Relaxed structures from a DFT study of Te on Sb's site at the Ga core of the 30° Shockley partial in GaSb (F-43m)

They can include metastable forms and reference structures, such as a clean host or a free molecule. Learned potentials proposed many of the starting structures, and made any amorphous part.

The defect in the dipole's cell (Ga288Sb287Te, charge +1), relaxed in r2SCAN:
576
Lattice="23.1983 -21.2788 1.0439 21.9976 21.2788 -0.9209 0 0 17.3492" pbc="T T T"
Sb 13.517 10.18 -0.389
Ga 31.07 11.064 -0.317
Sb 18.605 6.638 -0.198
Sb 26.131 6.622 -0.162
Ga 21.115 7.513 -0.164
Ga 28.624 7.508 -0.227
Sb 21.084 10.168 -0.176
Sb 28.589 10.157 -0.225
Ga 23.589 11.049 -0.171
Ga 16.042 11.054 -0.249
Sb 16.069 13.719 -0.219
Ga 26.089 14.59 -0.164
Sb 23.707 3.083 -0.079
Ga 18.673 3.985 -0.127
Ga 26.198 3.969 -0.11
Sb 23.59 13.704 -0.132
Ga 18.592 14.596 -0.144
Sb 26.119 17.244 -0.084
Sb 18.658 17.253 -0.055
Ga 21.18 18.153 -0.026
Sb 14.02 -0.481 0.149
Ga 23.829 0.43 0.05
Ga 16.463 0.451 0.058
Ga 14.039 -3.143 0.304
Ga 29.066 -3.102 0.264
Sb 31.693 -7.505 0.433
Sb 34.226 -3.878 0.433
Ga 11.61 -6.824 0.499
Ga 34.21 -6.566 0.535
Sb 11.629 -4.212 0.509
Sb 9.081 -7.583 0.644
Ga 6.607 -3.131 0.773
Ga 36.77 -3.037 0.93
Sb 6.65 -0.454 0.934
Ga 4.213 0.479 1.047
Sb 44.597 -0.459 1.182
Ga 42.122 0.444 1.247
Sb 4.568 3.12 1.305
Sb 36.933 -0.386 1.408
Ga 7.123 3.987 1.374
Sb 7.181 6.649 1.478
Ga 37.335 4.046 1.619
Sb 37.364 6.684 1.63
Ga 9.718 7.499 1.691
Ga 32.318 7.59 1.722
Sb 12.361 3.044 1.831
Sb 34.843 3.224 1.803
Sb 32.348 10.22 1.836
Ga 12.256 11.096 1.753
Ga 14.867 3.976 1.948
Sb 14.812 6.636 1.862
Sb 29.873 6.622 1.946
Sb 17.31 10.177 1.934
Ga 27.332 11.042 1.948
Sb 10.368 -0.675 2.004
Ga 29.939 3.966 1.991
Sb 22.372 6.624 2.014
Ga 17.329 7.518 1.955
Ga 24.871 7.506 2.004
Sb 24.837 10.159 1.994
Ga 19.825 11.054 1.989
Sb 19.839 13.712 2.028
Sb 27.328 13.691 1.985
Ga 22.348 14.597 2.047
Sb 32.52 -0.438 2.128
Sb 19.942 3.091 2.066
Sb 27.456 3.083 2.063
Ga 22.443 3.971 2.076
Sb 22.4 17.254 2.136
Ga 24.906 18.152 2.113
Sb 25.13 -0.457 2.21
Ga 20.097 0.443 2.241
Ga 27.622 0.428 2.165
Ga 22.771 -17.266 2.348
Sb 17.61 -0.449 2.288
Ga 12.737 0.438 2.262
Sb 20.267 -18.168 2.381
Sb 22.836 -14.611 2.429
Ga 25.348 -13.725 2.44
Ga 22.835 -6.64 2.439
Sb 22.771 -3.987 2.369
Ga 17.757 -3.102 2.394
Ga 25.274 -3.109 2.374
Ga 17.864 -13.701 2.495
Sb 17.858 -11.054 2.517
Sb 25.372 -11.067 2.472
Ga 20.36 -10.173 2.472
Ga 27.887 -10.188 2.519
Sb 20.332 -7.521 2.455
Sb 27.879 -7.529 2.492
Ga 15.319 -6.658 2.534
Sb 15.275 -4.005 2.482
Sb 30.354 -3.981 2.477
Ga 32.863 -3.058 2.531
Ga 12.858 -10.209 2.645
Ga 30.395 -6.642 2.575
Ga 10.337 -3.263 2.615
Sb 32.942 -11.099 2.685
Sb 12.837 -7.571 2.692
Sb 35.477 -7.502 2.739
Ga 34.806 0.709 2.661
Ga 7.822 -6.712 2.826
Sb 7.841 -4.071 2.887
Ga 38.009 -6.653 2.982
Ga 8.111 0.452 2.993
Sb 38.064 -3.99 3.071
Ga 40.614 -3.129 3.167
Sb 3.05 -0.46 3.22
Ga 0.577 0.455 3.286
Sb 40.891 -0.473 3.401
Ga 38.424 0.387 3.505
Sb 8.433 3.067 3.529
Sb 38.549 3.081 3.733
Ga 36.217 7.593 3.84
Ga 11 3.883 3.922
Sb 10.996 6.574 3.893
Ga 33.629 4.088 3.983
Te 33.593 6.787 3.986
Ga 13.516 7.501 4.004
Sb 13.517 10.18 3.95
Ga 31.075 11.064 4.022
Sb 18.598 6.63 4.141
Ga 28.617 7.529 4.111
Sb 28.587 10.175 4.11
Ga 16.039 11.062 4.09
Sb 16.059 13.729 4.122
Sb 16.151 3.09 4.16
Sb 31.186 3.09 4.156
Ga 18.666 3.975 4.214
Ga 26.2 3.967 4.228
Sb 26.133 6.622 4.169
Ga 21.109 7.51 4.175
Sb 21.084 10.166 4.16
Ga 23.589 11.052 4.166
Sb 23.601 13.708 4.203
Ga 18.583 14.597 4.201
Ga 26.103 14.596 4.172
Sb 26.155 17.254 4.249
Ga 31.279 0.398 4.308
Sb 23.71 3.085 4.255
Sb 18.639 17.255 4.297
Ga 21.158 18.152 4.319
Sb 21.393 -0.451 4.395
Sb 28.806 -0.456 4.391
Ga 16.294 0.446 4.427
Ga 23.879 0.434 4.371
Sb 24.001 -18.161 4.511
Ga 26.523 -17.262 4.526
Ga 21.511 -3.104 4.528
Sb 13.793 -0.476 4.544
Ga 19.032 -17.272 4.57
Sb 19.089 -14.615 4.643
Sb 26.597 -14.606 4.613
Ga 21.591 -13.721 4.606
Sb 21.604 -11.065 4.638
Ga 24.111 -10.182 4.637
Sb 24.092 -7.527 4.618
Ga 26.603 -6.651 4.646
Ga 19.081 -6.644 4.625
Sb 19.019 -3.992 4.561
Sb 26.545 -3.996 4.566
Ga 14.012 -3.124 4.645
Ga 29.052 -3.103 4.608
Ga 29.121 -13.726 4.68
Sb 29.158 -11.062 4.702
Ga 16.617 -10.179 4.699
Sb 16.584 -7.531 4.689
Sb 14.112 -11.064 4.794
Ga 31.684 -10.181 4.825
Sb 31.699 -7.503 4.769
Ga 11.547 -6.649 4.848
Sb 34.247 -3.881 4.767
Ga 34.219 -6.569 4.868
Sb 11.524 -3.98 4.861
Sb 9.071 -7.57 4.978
Ga 6.667 -3.144 5.104
Ga 36.814 -3.08 5.245
Sb 6.916 -0.478 5.211
Ga 34.894 0.706 5.175
Ga 4.416 0.452 5.337
Sb 44.51 -0.459 5.554
Ga 42.033 0.447 5.635
Sb 4.596 3.11 5.632
Sb 37.178 -0.457 5.69
Ga 7.138 3.979 5.693
Sb 7.192 6.644 5.803
Ga 37.363 4.051 5.917
Sb 37.368 6.687 6.012
Ga 9.724 7.498 6.022
Sb 34.888 3.207 6.096
Ga 12.256 11.098 6.09
Sb 12.322 3.026 6.188
Sb 14.799 6.619 6.205
Sb 32.343 10.23 6.179
Ga 14.847 3.953 6.293
Ga 29.929 3.97 6.317
Sb 22.375 6.624 6.349
Sb 29.852 6.625 6.272
Ga 17.32 7.508 6.293
Ga 24.873 7.505 6.339
Ga 32.297 7.605 6.28
Sb 17.307 10.169 6.267
Sb 24.836 10.157 6.331
Ga 19.824 11.047 6.325
Ga 27.33 11.038 6.295
Sb 27.322 13.685 6.33
Sb 32.746 -0.379 6.412
Sb 19.947 3.091 6.401
Sb 27.447 3.082 6.406
Ga 22.447 3.971 6.413
Sb 19.843 13.705 6.361
Ga 22.352 14.595 6.38
Ga 24.916 18.157 6.437
Ga 20.124 0.442 6.537
Sb 22.41 17.252 6.462
Sb 17.645 -0.454 6.558
Sb 25.094 -0.461 6.576
Ga 27.572 0.427 6.551
Sb 20.251 -18.166 6.726
Ga 22.76 -17.264 6.691
Sb 22.767 -3.99 6.712
Ga 17.759 -3.106 6.718
Ga 25.269 -3.112 6.715
Sb 22.83 -14.609 6.769
Ga 17.865 -13.698 6.822
Ga 25.341 -13.716 6.78
Sb 25.372 -11.059 6.809
Ga 20.36 -10.172 6.812
Sb 20.329 -7.521 6.799
Sb 27.889 -7.518 6.829
Ga 22.831 -6.643 6.781
Sb 15.278 -4.01 6.801
Sb 30.377 -3.959 6.808
Ga 12.569 0.422 6.763
Sb 17.859 -11.052 6.862
Ga 27.89 -10.179 6.859
Ga 15.325 -6.662 6.861
Ga 30.409 -6.625 6.908
Ga 32.892 -3.019 6.851
Sb 32.944 -11.1 7.021
Ga 12.858 -10.214 6.975
Sb 12.841 -7.577 6.959
Sb 35.472 -7.501 7.081
Ga 10.306 -3.259 7.14
Ga 7.815 -6.724 7.173
Ga 38.001 -6.649 7.333
Sb 7.817 -4.085 7.261
Sb 38.044 -3.984 7.438
Ga 40.588 -3.116 7.519
Sb 3.106 -0.452 7.48
Ga 7.938 0.478 7.5
Ga 0.631 0.456 7.564
Sb 10.291 -0.668 7.751
Sb 40.766 -0.452 7.797
Ga 38.28 0.48 7.944
Sb 8.394 3.089 7.886
Sb 38.517 3.14 8.09
Sb 10.985 6.581 8.235
Ga 36.116 7.58 8.194
Ga 10.978 3.895 8.272
Ga 33.631 3.998 8.312
Sb 33.641 6.655 8.325
Ga 13.51 7.502 8.343
Sb 13.517 10.18 8.286
Sb 28.586 10.157 8.449
Ga 16.042 11.054 8.425
Ga 31.067 11.065 8.371
Sb 16.171 3.088 8.496
Sb 31.169 3.112 8.491
Ga 18.673 3.985 8.548
Sb 18.605 6.638 8.477
Sb 26.125 6.621 8.51
Ga 21.115 7.513 8.512
Ga 28.616 7.508 8.464
Sb 21.084 10.167 8.498
Ga 23.589 11.049 8.505
Sb 16.069 13.719 8.455
Sb 23.59 13.704 8.543
Ga 18.592 14.596 8.531
Ga 26.089 14.59 8.513
Ga 31.401 0.467 8.557
Sb 23.706 3.082 8.595
Ga 26.197 3.969 8.571
Sb 26.118 17.244 8.591
Sb 18.658 17.254 8.62
Ga 21.179 18.154 8.649
Sb 21.339 -0.451 8.746
Sb 28.91 -0.452 8.689
Ga 23.828 0.429 8.726
Ga 16.463 0.451 8.732
Sb 24.012 -18.161 8.839
Sb 14.02 -0.481 8.823
Ga 19.024 -17.267 8.916
Ga 26.533 -17.264 8.851
Sb 26.602 -14.608 8.941
Ga 21.583 -13.721 8.945
Sb 19.005 -3.986 8.901
Sb 26.555 -3.989 8.901
Ga 21.499 -3.102 8.867
Ga 29.065 -3.102 8.939
Sb 19.078 -14.61 8.984
Ga 29.128 -13.737 9.01
Sb 21.606 -11.064 8.976
Sb 29.159 -11.07 9.037
Ga 16.603 -10.178 9.041
Ga 24.113 -10.18 8.975
Sb 16.57 -7.528 9.031
Sb 24.098 -7.524 8.954
Ga 19.067 -6.639 8.966
Ga 26.61 -6.645 8.981
Ga 14.039 -3.143 8.979
Sb 14.103 -11.055 9.141
Sb 31.693 -7.505 9.108
Sb 34.228 -3.879 9.108
Ga 31.682 -10.183 9.161
Ga 11.61 -6.825 9.178
Ga 34.21 -6.566 9.209
Sb 11.629 -4.213 9.183
Sb 9.08 -7.583 9.314
Ga 6.607 -3.132 9.448
Ga 36.773 -3.039 9.604
Sb 6.65 -0.455 9.609
Ga 4.213 0.479 9.722
Sb 44.596 -0.458 9.856
Ga 42.121 0.446 9.921
Sb 4.567 3.12 9.98
Ga 7.123 3.987 10.05
Sb 36.936 -0.393 10.083
Sb 7.18 6.649 10.153
Ga 37.319 4.055 10.298
Sb 37.36 6.693 10.337
Ga 9.717 7.499 10.366
Ga 12.256 11.096 10.427
Sb 12.361 3.044 10.505
Sb 34.835 3.216 10.506
Sb 14.813 6.636 10.537
Ga 32.35 7.571 10.484
Sb 32.343 10.207 10.505
Ga 14.868 3.977 10.623
Sb 29.883 6.632 10.615
Ga 17.33 7.518 10.631
Sb 17.311 10.177 10.609
Ga 27.335 11.04 10.629
Sb 10.368 -0.675 10.678
Sb 19.942 3.092 10.741
Sb 27.459 3.083 10.74
Ga 29.94 3.976 10.685
Sb 22.374 6.624 10.689
Ga 24.873 7.506 10.681
Sb 24.839 10.158 10.669
Ga 19.826 11.054 10.665
Sb 19.839 13.712 10.703
Sb 27.33 13.689 10.66
Ga 22.348 14.597 10.723
Sb 32.519 -0.441 10.806
Ga 27.62 0.429 10.842
Ga 22.443 3.971 10.751
Sb 22.4 17.253 10.811
Ga 24.907 18.151 10.788
Sb 25.13 -0.457 10.884
Ga 12.737 0.437 10.936
Ga 20.098 0.443 10.916
Ga 22.768 -17.266 11.023
Sb 22.771 -3.987 11.044
Ga 25.274 -3.109 11.049
Sb 17.611 -0.448 10.962
Sb 20.265 -18.167 11.057
Sb 22.833 -14.611 11.102
Ga 25.345 -13.725 11.114
Sb 25.37 -11.068 11.146
Ga 20.357 -10.173 11.147
Sb 20.332 -7.521 11.13
Ga 22.834 -6.64 11.114
Ga 17.757 -3.101 11.069
Ga 17.854 -13.703 11.169
Sb 17.858 -11.055 11.196
Ga 27.886 -10.189 11.193
Sb 27.878 -7.53 11.167
Ga 15.318 -6.657 11.211
Ga 30.393 -6.643 11.249
Sb 15.275 -4.005 11.156
Sb 30.352 -3.983 11.152
Ga 32.862 -3.06 11.204
Ga 12.849 -10.213 11.342
Ga 10.337 -3.264 11.29
Ga 34.809 0.7 11.335
Sb 32.942 -11.099 11.359
Sb 12.837 -7.574 11.369
Sb 35.477 -7.502 11.414
Ga 7.824 -6.716 11.502
Sb 7.842 -4.074 11.561
Ga 38.009 -6.655 11.656
Sb 38.065 -3.993 11.745
Ga 8.111 0.451 11.668
Ga 40.613 -3.128 11.842
Sb 3.049 -0.46 11.895
Ga 0.576 0.455 11.961
Sb 40.89 -0.473 12.075
Ga 38.424 0.39 12.179
Sb 8.433 3.066 12.204
Sb 38.541 3.084 12.408
Ga 36.112 7.565 12.52
Ga 11 3.883 12.597
Sb 10.996 6.574 12.568
Sb 13.517 10.18 12.625
Ga 33.62 4.168 12.661
Sb 33.592 6.775 12.657
Ga 13.515 7.501 12.679
Ga 31.088 11.058 12.698
Sb 16.152 3.091 12.835
Sb 31.207 3.085 12.831
Sb 18.6 6.631 12.816
Sb 26.139 6.623 12.845
Ga 28.628 7.521 12.787
Sb 21.086 10.166 12.835
Sb 28.595 10.169 12.785
Ga 16.039 11.062 12.765
Ga 23.592 11.05 12.842
Sb 16.058 13.728 12.798
Ga 26.105 14.595 12.847
Sb 23.711 3.085 12.93
Ga 18.667 3.975 12.889
Ga 26.2 3.968 12.903
Ga 21.112 7.51 12.851
Sb 23.602 13.707 12.877
Ga 18.582 14.597 12.876
Sb 26.156 17.253 12.924
Ga 23.88 0.435 13.046
Ga 31.273 0.402 12.984
Sb 18.638 17.255 12.972
Ga 21.157 18.152 12.994
Sb 21.394 -0.45 13.07
Sb 28.804 -0.46 13.065
Ga 16.295 0.447 13.101
Sb 23.999 -18.161 13.185
Ga 19.024 -17.271 13.245
Ga 26.521 -17.262 13.2
Sb 19.021 -3.99 13.235
Sb 26.543 -3.998 13.241
Ga 21.512 -3.102 13.203
Sb 13.794 -0.475 13.218
Sb 19.087 -14.614 13.317
Sb 26.594 -14.606 13.287
Ga 21.587 -13.722 13.281
Sb 21.602 -11.066 13.312
Ga 24.109 -10.183 13.311
Sb 24.09 -7.528 13.292
Ga 26.601 -6.653 13.32
Ga 19.081 -6.641 13.3
Ga 14.012 -3.123 13.319
Ga 29.049 -3.105 13.283
Ga 29.119 -13.726 13.354
Sb 29.157 -11.062 13.377
Ga 16.61 -10.175 13.374
Sb 16.587 -7.528 13.364
Sb 31.698 -7.504 13.443
Sb 34.246 -3.883 13.442
Sb 14.124 -11.083 13.47
Ga 31.683 -10.181 13.5
Ga 11.547 -6.647 13.522
Ga 34.219 -6.569 13.543
Sb 11.524 -3.979 13.536
Sb 9.073 -7.574 13.654
Ga 6.668 -3.147 13.779
Ga 34.898 0.693 13.848
Ga 36.815 -3.084 13.919
Sb 6.917 -0.481 13.885
Ga 4.417 0.451 14.012
Sb 44.51 -0.459 14.229
Ga 42.032 0.448 14.31
Sb 4.596 3.109 14.306
Sb 37.183 -0.465 14.364
Ga 7.138 3.979 14.367
Sb 7.192 6.644 14.477
Ga 37.346 4.06 14.591
Sb 34.877 3.195 14.744
Sb 37.37 6.697 14.659
Ga 9.724 7.498 14.696
Ga 12.256 11.098 14.765
Sb 12.322 3.026 14.862
Sb 14.8 6.619 14.879
Sb 29.878 6.636 14.949
Ga 32.344 7.581 14.853
Sb 17.307 10.169 14.942
Sb 32.341 10.214 14.86
Ga 14.848 3.953 14.968
Ga 29.931 3.981 14.972
Sb 22.379 6.625 15.025
Ga 17.321 7.508 14.968
Ga 24.879 7.504 15.014
Sb 24.839 10.156 15.006
Ga 19.824 11.047 15
Ga 27.335 11.035 14.965
Sb 19.843 13.705 15.036
Sb 27.324 13.683 15.005
Sb 32.745 -0.384 15.083
Sb 19.948 3.092 15.076
Sb 27.452 3.084 15.078
Ga 22.447 3.972 15.087
Ga 22.353 14.595 15.054
Sb 22.41 17.252 15.136
Ga 24.917 18.157 15.111
Sb 17.645 -0.453 15.233
Ga 20.125 0.443 15.212
Ga 27.572 0.43 15.223
Sb 25.095 -0.46 15.251
Sb 20.249 -18.165 15.399
Ga 22.758 -17.264 15.366
Sb 22.828 -14.609 15.443
Sb 22.768 -3.989 15.387
Ga 17.759 -3.105 15.393
Ga 25.269 -3.111 15.389
Ga 12.569 0.422 15.437
Ga 17.862 -13.7 15.499
Ga 25.34 -13.717 15.455
Sb 17.86 -11.053 15.533
Sb 25.371 -11.06 15.484
Ga 20.359 -10.172 15.487
Ga 27.889 -10.18 15.533
Sb 20.33 -7.521 15.473
Sb 27.888 -7.519 15.503
Ga 15.324 -6.66 15.534
Ga 22.831 -6.642 15.455
Sb 15.278 -4.009 15.475
Sb 30.376 -3.961 15.482
Ga 32.89 -3.021 15.525
Ga 12.85 -10.216 15.631
Sb 12.841 -7.579 15.632
Ga 30.407 -6.627 15.582
Sb 32.944 -11.1 15.695
Sb 35.472 -7.501 15.756
Ga 7.818 -6.727 15.848
Ga 10.307 -3.259 15.815
Sb 7.819 -4.088 15.937
Ga 38.001 -6.649 16.009
Sb 38.043 -3.985 16.115
Ga 40.587 -3.117 16.194
Sb 3.106 -0.453 16.155
Ga 0.631 0.456 16.238
Ga 7.938 0.477 16.174
Sb 10.291 -0.668 16.427
Sb 40.767 -0.453 16.473
Ga 38.281 0.48 16.616
Sb 8.394 3.089 16.56
Sb 38.517 3.14 16.753
Ga 36.117 7.58 16.839
Ga 10.977 3.895 16.947
Sb 10.985 6.581 16.909
Ga 33.63 3.998 16.956
Sb 33.641 6.655 16.964
Ga 13.51 7.502 17.017
Sb 31.169 3.112 17.149
Ga 31.402 0.467 17.225
Sb 16.171 3.088 17.171
Sb 21.34 -0.451 17.421
Sb 28.91 -0.451 17.361
Sb 24.012 -18.162 17.513
Ga 26.533 -17.264 17.525
Ga 21.499 -3.102 17.541
Ga 19.025 -17.267 17.59
Sb 26.602 -14.608 17.615
Ga 21.586 -13.72 17.622
Sb 24.099 -7.524 17.629
Ga 19.067 -6.639 17.639
Sb 19.005 -3.986 17.575
Sb 26.555 -3.988 17.576
Sb 19.082 -14.61 17.657
Ga 29.128 -13.737 17.684
Sb 21.606 -11.064 17.65
Sb 29.159 -11.069 17.711
Ga 16.604 -10.177 17.709
Ga 24.114 -10.18 17.65
Sb 16.571 -7.528 17.703
Ga 26.61 -6.645 17.656
Sb 14.103 -11.055 17.798
Ga 31.683 -10.183 17.836
